Formula & Symmetry & Functional & Average volume per atom [Å3/atom] \\
\hline
SrCaMg5Ag & Pm & r2SCAN & 27.0 \\